## Rb2NaAlSb2 in Ibam
r2SCAN+rVV10 results
magnitude of e²qQ/h at the Na site: 2.20 MHz
maximum sodium nuclear quadrupole resonance (NQR) frequency: 1.11 MHz
electric field gradient (EFG) Vzz at aluminum nuclei: 0.21 ×10²¹ V/m²
Al quadrupolar asymmetry parameter ηQ: 0.41
magnitude of e²qQ/h at the Al site: 0.761 MHz
maximum aluminum nuclear quadrupole resonance (NQR) frequency: 0.221 MHz

## CaScAg6 in C2/m
DFT (r2SCAN) results
magnitude of e²qQ/h at the Sc site: 6.83 MHz
maximum scandium nuclear quadrupole resonance (NQR) frequency: 1.46 MHz

## Ti2NiP2 in P63/mmc
DFT (r2SCAN) results
magnitude of e²qQ/h at the Ni site: 1.39 MHz
maximum nickel nuclear quadrupole resonance (NQR) frequency: 0.695 MHz

## SrMgIn2 in Pnma
DFT (r2SCAN) results
magnitude of e²qQ/h at the Mg site: 3.04 MHz
maximum magnesium nuclear quadrupole resonance (NQR) frequency: 0.889 MHz

## Ba2GaAl4Si3 in P-4m2
DFT (r2SCAN) results
magnitude of e²qQ/h at the Ga site: 29.8 MHz
maximum gallium nuclear quadrupole resonance (NQR) frequency: 14.9 MHz

## Na2Mn2Cl3F3 in R32
r2SCAN+U results
magnitude of e²qQ/h at the Mn site: 2.60 MHz
maximum manganese nuclear quadrupole resonance (NQR) frequency: 0.780 MHz
electric field gradient (EFG) Vzz at chlorine nuclei: 6.48 ×10²¹ V/m²
Cl quadrupolar asymmetry parameter ηQ: 0.18
magnitude of e²qQ/h at the Cl site: 12.8 MHz
maximum chlorine nuclear quadrupole resonance (NQR) frequency: 6.43 MHz

## NaScIn2I6 in R3
r2SCAN+rVV10 results
magnitude of e²qQ/h at the Sc site: 0.805 MHz
maximum scandium nuclear quadrupole resonance (NQR) frequency: 0.173 MHz

## KAg2CuCl6 in P1
r2SCAN+U+rVV10 results
magnitude of e²qQ/h at the Cu site: 70.0 MHz
maximum copper nuclear quadrupole resonance (NQR) frequency: 35.7 MHz

## Sr2Ru2Rh3B4 in Fmmm
DFT (r2SCAN) results
magnitude of e²qQ/h at the Ru site: 152 MHz
maximum ruthenium nuclear quadrupole resonance (NQR) frequency: 44.4 MHz
electric field gradient (EFG) Vzz at boron nuclei: 0.99 ×10²¹ V/m²
B quadrupolar asymmetry parameter ηQ: 0.01
magnitude of e²qQ/h at the B site: 0.974 MHz
maximum boron nuclear quadrupole resonance (NQR) frequency: 0.487 MHz

## KBiGe2Cl8 in P-1
r2SCAN+rVV10 results
magnitude of e²qQ/h at the Bi site: 158 MHz
maximum bismuth nuclear quadrupole resonance (NQR) frequency: 25.1 MHz
electric field gradient (EFG) Vzz at germanium nuclei: -11.6 ×10²¹ V/m²
Ge quadrupolar asymmetry parameter ηQ: 0.39
magnitude of e²qQ/h at the Ge site: 55.2 MHz
maximum germanium nuclear quadrupole resonance (NQR) frequency: 9.08 MHz

## Sr2Pt3ZnGe4 in P-4m2
DFT (r2SCAN) results
magnitude of e²qQ/h at the Zn site: 3.69 MHz
maximum zinc nuclear quadrupole resonance (NQR) frequency: 1.11 MHz

## Co2VIn in P4/mmm
DFT (r2SCAN) results
magnitude of e²qQ/h at the V site: 3.52 MHz
maximum vanadium nuclear quadrupole resonance (NQR) frequency: 0.753 MHz
electric field gradient (EFG) Vzz at indium nuclei: -8.61 ×10²¹ V/m²
In quadrupolar asymmetry parameter ηQ: 0.00
magnitude of e²qQ/h at the In site: 161 MHz
maximum indium nuclear quadrupole resonance (NQR) frequency: 26.8 MHz